Simulation summary

In8N4P2SbAs [P1, no. 1] by DFT (LDA) → density of states within about 0.4 eV of the Fermi level 0.187 states/eV per atom